Computed values

When KBaTi2O6 in P4/mmm (+1.6% biaxial strain in the (001) plane) is calculated with DFT (LDA), the V/N is 12.3 Å3/atom.
We ran DFT-PBEsol on ScBa2NbO6 in P4/mmm, no. 123 (remark: doubtful) and found that its calculated band-gap energy is 0.58 eV.
When TaMoN2 in P-6m2, no. 187 is calculated with PET-OMAD-S (machine-learned potential) (remark: without LO-TO splitting), the ω_max(Γ) is 576 cm-1.
We ran DFT-PBE on Sn2ZnCd3SSe5 in P3m1, no. 156 and found that its density is 4.879 g cm⁻³, its mean nearest-neighbour (NN) spacing is 2.670 Å, its a-axis length is 4.264 Å, its length of lattice vector c is 23.06 Å and its average distance from the Sn site to its 4 nearest neighbors is 2.914 Å.
We ran rev-vdW-DF2 on hexagonal molybdenum(IV) telluride and found that its a-axis length is 3.535 Å, its length of lattice vector c is 14.07 Å, its density is 7.661 g cm⁻³ and its mean nearest-neighbour (NN) spacing is 2.732 Å. In the lab, MoTe2 (P63/mmc) shows a = 3.52, c = 13.97 Å (hexagonal) and a density of 7.7 g/cm³.
When Nb2SiC in P4/mmm, no. 123 is calculated with DFT-PBE, the N(E) within ~0.2 eV of EF is 0.528 states/eV per atom, the average vF is 5.645 10⁵ m/s, the GH is 110.3 GPa, the aggregate Young's modulus Y (VRH) is 278.8 GPa, the single-crystal elastic constant C11 is 343.5 GPa and the single-crystal elastic constant C12 is 175.0 GPa.
We ran hybrid DFT (HSE06) on Ge3Si in P3m1, no. 156 (-0.5% [0001] uniaxial strain) and found that its calculated min. direct gap is 0.581 eV.
We ran PET-OMat-S+D3(BJ) (machine-learned potential) on CsRbSr2I6 in P4/mmm and found that its formation enthalpy is -1.88 eV atom⁻¹.
We ran PET-OMat-S (machine-learned potential) on Mg2PdZn in P4/mmm, no. 123 (-2% [110] uniaxial strain) and found that its lowest ω_opt(Γ) (< 0 if imaginary) is 99.52 cm-1.
We ran DFT-PBEsol on AuCu5Sn6 in P-3m1 and found that its formation enthalpy is -0.10 eV atom⁻¹.
We ran DFT-PBE on NaLaPb2O6 in P4/mmm, no. 123 (remark: doubtful: it includes the strain energy of another functional's geometry) and found that its formation enthalpy is -1.50 eV atom⁻¹.
When TaWCB in P-6m2, no. 187 is calculated with DFT-PBE, the formation enthalpy is -0.09 eV atom⁻¹.